Computed values

The reaction Hf(OtBu)4 → Hf(OtBu)3* + OtBu* (Hf(OtBu)4 = tetrakis(tert-butoxo)hafnium) at a full inhibitor layer of (dimethylamino)trimethylsilane (bound by SiMe3(NMe2) → SiC5H14N* + ½ H2; 1.9 per nm²), less one molecule per cell, on bare Ru(0001) (1.57 nm² cell) was studied in r2SCAN+rVV10 (remark: an unconfirmed saddle), where its Bader net atomic charge of the reacting Ru at the saddle point equals 0.23 e, its Bader net atomic charge of the reacting Hf at the saddle point equals 2.42 e and its Bader net atomic charge of the reacting O at the saddle point equals -1.09 e.